DFT results

DFT-PBEsol gives Pd2Si (P4/nmm) (remark: doubtful) a resistivity from phonons at 300 K (in the basal plane) of 18.94 μΩ cm. Measurements on Pd2Si (P-62m) find a resistivity of 18.91 μΩ cm (single crystal, in the basal plane, 293 K). DFT (r2SCAN) predicts that tetragonal LaAuPdGe2 (I-4m2, tetragonal) has a resistivity from phonons at 300 K (in the basal plane) of 28.75 μΩ cm, a resistivity from phonons at 300 K (along c) of 13.37 μΩ cm, an electron-phonon coupling constant λ of 0.518 and an electrons' mean free path at 300 K of 6.941 nm. DFT-PBEsol predicts that trigonal ZrVCSi (P-3m1, trigonal) (in the TiVCSi lattice) has a resistivity from phonons at 300 K (in the basal plane) of 16.19 μΩ cm, a resistivity from phonons at 300 K (along c) of 25.33 μΩ cm, an electron-phonon coupling constant λ of 0.287 and an electrons' mean free path at 300 K of 8.960 nm. DFT (r2SCAN) gives trigonal Ag2LaAs2 (P-3m1, trigonal) (in the Mg2LaAs2 lattice) a resistivity from phonons at 300 K (in the basal plane) of 26.66 μΩ cm, a resistivity from phonons at 300 K (along c) of 30.03 μΩ cm, an electron-phonon coupling constant λ of 0.331 and an electrons' mean free path at 300 K of 6.816 nm.